Calculated properties

- Fr2Li3I5 in C2/m: SOGGA mh* (harmonic average over directions) 0.805 m0